{"compound": "Pt3S2Se2Te2", "space_group": "Cm", "system": "(010) surface, 3.8 Å film", "method": "SG4", "electron affinity χ [eV]": 4.63}
{"compound": "Hf2PtNiSi2", "space_group": "R3m", "system": "(11-20)-oriented surface, 8.3 Å thick", "method": "HSE", "electron affinity χ [eV]": 3.73}
{"compound": "Bi2SbGaTe6", "system": "2D sheet", "method": "HSEsol", "electron affinity χ [eV]": 4.82}
{"compound": "KZnP", "space_group": "P63/mmc", "system": "(11-20)-oriented surface, 10.1 Å thick", "method": "GAM", "electron affinity χ [eV]": 2.56}
{"compound": "KScSe2", "system": "(11-20) surface slab, roughly 14 angstroms thick, using the ordered phase's crystallographic axes, outermost potassium atoms replaced by silver", "method": "GGA-PBEsol", "electron affinity χ [eV]": 4.15}
{"compound": "Cd2ZnS3", "space_group": "Pmn21", "system": "(010)-oriented surface, 12.1 Å thick", "method": "r2SCAN+D4", "electron affinity χ [eV]": 4.05}
{"compound": "ordered Cd0.4Hg0.2Zn0.4S", "space_group": "Cm", "system": "(010)-oriented surface, 6.0 Å thick", "method": "r2SCAN+D3(BJ)-ATM", "electron affinity χ [eV]": 3.98}
{"compound": "R-Nb2O5", "system": "(010)-oriented surface, 9.6 Å thick", "method": "HSE", "electron affinity χ [eV]": 3.66, "experiment": "Nb2O5 (phase not stated): electron affinity 4.25 eV (from conduction band minimum versus vacuum)"}
{"compound": "Cd2ZnSeTe2", "space_group": "Cm", "system": "(010)-oriented surface, 6.6 Å thick", "method": "HSE03", "electron affinity χ [eV]": 3.58}
{"compound": "SrCO3", "space_group": "P21/m", "system": "(010)-oriented surface, 10.1 Å thick", "method": "LDA", "electron affinity χ [eV]": 2.33}
{"compound": "ordered K0.5Li0.5Br", "space_group": "Cmcm", "system": "(010)-oriented surface, 7.2 Å thick", "method": "r²SCAN", "electron affinity χ [eV]": 2.17}
{"compound": "CsKZnSn", "space_group": "Ama2", "system": "(010)-oriented surface, 12.3 Å thick", "method": "r²SCAN", "electron affinity χ [eV]": 2.18}